Calculated properties

Sn3Ge4Se7 in C2/m; r2SCAN; cell volume per atom: 24 Å³ per atom
ordered Cd0.4Zn0.6S0.6Se0.4 in R3m; WC; heat of formation: -0.6 eV per atom
CaAl2Si2 in P-3m1, +3% (0001) biaxial strain, out-of-plane dimension fixed; PBEsol+D3; average DOS within approximately ±0.2 eV of the Fermi level: 0.170 states/eV per atom; strain energy: 20.02 meV/atom; mean in-plane normal stress in the tension-positive convention: 4.859 GPa
platinum silicide in F-43m; PBE (remark: doubtful: it includes the strain energy of another functional's geometry); total-energy difference E − E_Pnma: 278.6 meV/atom
PbZn6S7 in R3m; PBE; computed bandgap: 0.6 eV
MnFePdNi5 in P4/mmm; PBEsol; a-axis length: 3.584 angstrom; c-axis lattice parameter: 7.091 angstrom; theoretical density: 9.308 g/cc; mean nearest-neighbor separation: 2.500 angstrom
AuAlTeSe in Pmm2, at 2 gigapascals; PBEsol+D3(BJ); cell volume per atom: 21 Å³ per atom
Pb2Cd2S3Se in P3m1; rev-vdW-DF2 (remark: doubtful: it includes the strain energy of another functional's geometry); heat of formation: -0.5 eV per atom
Mg3Cu5 in C222, +2% uniaxial strain along [001]; EAM (force field) (remark: doubtful: it relaxed to a cell whose proportions differ from the given one's by over 8%); strain energy: 0.715 meV/atom; axial stress under uniaxial loading (tensile positive): 0.605 GPa
SbTaCl8 in P2/m; PBE+D3(BJ); cell volume per atom: 27 Å³ per atom
SiO2 in C2/c, -4.5% uniaxial strain along [010], other dimensions held; PBEsol+D3(BJ) (remark: doubtful); directionally averaged hole effective mass (harmonic mean): 3.352 m0
W4Se7Te in P3m1, +3% biaxial strain in the (0001) plane; HSE06@PBE; computed bandgap: 0.9 eV